First-principles data

Ni3PdSi4 [P21/m], (100) surface, ending in Pd (out of Ni2Pd2) over Si / DFT (r2SCAN) / work function 4.62 eV
8H-carborundum, B-for-Si substitution (B(Si)), 2b position, (x, y, z) = (1/3, 2/3, 0.75), growth chemical potentials giving the defect its lowest E_form / r²SCAN with HSE06 band edges (remark: further charges may be stable) / formation energy with Fermi level at valence band top (charge -1) 2.96 eV
wurtzite AlN [P63mc], Ti on Al's site / hybrid DFT (HSE06) / zero phonon line (hole capture at charge 0) 3.53 eV / relaxation energy (hole capture at charge 0) 0.84 eV / mean phonon energy (hole capture at charge 0) 87 meV / lower bound on the Huang Rhys factor (hole capture at charge 0) 9.7 / classical barrier to nonradiative capture (hole capture at charge 0) 2.15 eV / emission peak if radiative (hole capture at charge 0) 2.69 eV
(110)-oriented Cu2GaAlS4 surface [#82], CuGaS2-terminated, with CuAlS2 beneath, from the bulk band edges / DFT (r2SCAN) / ionization potential 5.45 eV
(100)-oriented Ta2P surface [#58], P-terminated, with Ta beneath / DFT (r2SCAN) / surface energy 2.18 J/m²
monoclinic hafnium dioxide, C–Li defect pair (C(O)–Li(i)) / hybrid DFT (HSE06) / binding energy (positive if they attract) (Fermi level at mid-gap) 0.42 eV / binding energy (positive if they attract) (between neutral defects) 3.26 eV
HfZrO4 (hafnium zirconate) [#7], Ga–La defect pair (Ga(Hf)–La(Zr)), ordered mixed crystal / DFT (r2SCAN) (remark: the host may rearrange around Ga_Hf–La_Zr(0)) / metastable transition level above valence band (0/-1) 0.75 eV
B33 TiNi [Cmcm], (001) surface, ending in TiNi over TiNi / DFT (r2SCAN) / work function 4.30 eV
zinc orthosilicate-II, Li-for-Zn substitution (Li(Zn)) / DD-RSH-CAM (remark: further charges may be stable) / transition level above valence band (0/-1) 2.39 eV / transition level below conduction band (0/-1) 4.43 eV
hafnon (hafnium(IV) silicate), F–N defect pair (F(O)–N(O)) / DFT (r2SCAN) / binding energy (positive if they attract) (F_O(+1) + N_O(+2) → F_O–N_O(+3)) -0.50 eV / binding energy (positive if they attract) (F_O(+1) + N_O(+1) → F_O–N_O(+2)) -0.24 eV / binding energy (positive if they attract) (F_O(+1) + N_O(0) → F_O–N_O(+1)) 0.22 eV / binding energy (positive if they attract) (F_O(+1) + N_O(-1) → F_O–N_O(0)) 0.68 eV
NbO2 (niobium(IV) oxide) [#12], (20-1) surface plane, NbO-terminated, with O beneath / DFT (r2SCAN) / outer atoms move out from slab middle (O) 0.06 Å / outer atoms move out from slab middle (Nb) -0.45 Å
ScAt3 [#12] / r²SCAN+rVV10 / nearest neighbours (Sc–At) 2.97 Å